| compound | method | remark | Zn_Rh–V_Rh pair migration barrier along [001] [eV] | Zn_Rh–V_Rh pair migration barrier along [1-20] [eV] | migration energy of the Zn interstitial or interstitialcy along [001] [eV] | migration energy of the Zn interstitial or interstitialcy along [1-20] [eV] |
|---|---|---|---|---|---|---|
| diffusion of Zn along the fcc Rh Σ5 (210)[001] symmetric tilt GB | PBEsol | the same calculation in r2SCAN missed its lab check | 1.32 | 1.62 | 1.32 | 1.83 |